Calculated properties

HfCs2IBr5 (#107)
functional: r2SCAN+rVV10
electric field gradient Vzz at Cs: -1.69 ×10²¹ V/m²
Cs quadrupolar asymmetry parameter ηQ: 0.09
Cs quadrupolar coupling constant CQ (absolute value): 0.141 MHz
highest ν_NQR(Cs): 0.030 MHz
electric field gradient Vzz at Hf: 4.49 ×10²¹ V/m²
Hf quadrupolar asymmetry parameter ηQ: 0.00

LiSrLa3MnO8 (Amm2)
functional: r2SCAN+U
electric field gradient Vzz at Li: 0.071 ×10²¹ V/m²
Li quadrupolar asymmetry parameter ηQ: 0.51
Li quadrupolar coupling constant CQ (absolute value): 0.069 MHz
highest ν_NQR(Li): 0.036 MHz
electric field gradient Vzz at Sr: -1.11 ×10²¹ V/m²
Sr quadrupolar asymmetry parameter ηQ: 0.85

GaNbO4 (I-4)
functional: r2SCAN+rVV10
electric field gradient Vzz at Ga: -0.019 ×10²¹ V/m²
Ga quadrupolar asymmetry parameter ηQ: 0.00
Ga quadrupolar coupling constant CQ (absolute value): 0.080 MHz
highest ν_NQR(Ga): 0.040 MHz
electric field gradient Vzz at Nb: -0.52 ×10²¹ V/m²
Nb quadrupolar asymmetry parameter ηQ: 0.00

C10H22Br2N4O2 (#2)
functional: r2SCAN+rVV10
electric field gradient Vzz at O: -14.2 ×10²¹ V/m²
O quadrupolar asymmetry parameter ηQ: 0.42
O quadrupolar coupling constant CQ (absolute value): 8.80 MHz
highest ν_NQR(O): 2.56 MHz
electric field gradient Vzz at Br: 6.07 ×10²¹ V/m²
Br quadrupolar asymmetry parameter ηQ: 0.61